r2SCAN meta-GGA gives the Ga-In pair (Ga_Si–In_Si) in diamond cubic elemental silicon (ground-state structure at each charge state q) a relaxation volume in charge state 0 of 15.0 Å^3, a rate of change of formation energy with (001) in-plane biaxial tensile strain at charge 0 of -115 meV/%, a lowest slope of formation energy vs. tensile strain among defect orientations, uniaxial stress along [110], charge 0 of -103 meV/% and a highest slope of formation energy vs. tensile strain among defect orientations, uniaxial stress along [110], charge 0 of -5 meV/%.
rev-vdW-DF2 predicts that the reaction Ru(Me-amd)2(CO)2(g) + 8 O3(g) → Ru(s) + 4 CO2(g) + 4 HCN(g) + 2 CO(g) + 7 H2(g) + 8 O2(g) (Me-amd: N,N'-dimethylacetamidinate) (remark: this method missed its lab check, putting depositions too far uphill) has a reaction energy (electronic) of -16.77 eV, a Gibbs reaction energy at 200 °C, all gases at 1 bar each of -28.90 eV, a Gibbs reaction energy at 300 °C, all gases at 1 bar each of -31.07 eV and a Gibbs reaction energy at 400 °C, all gases at 1 bar each of -33.24 eV.